TaWN2 (Pmm2), Pmm2 order with 50% unlike pairs | optB86b-vdW (remark: doubtful: it includes the strain energy of another functional's geometry) | E_rel (reference: Pmm2 ordering, 33% unlike pairs) -7.799 meV atom⁻¹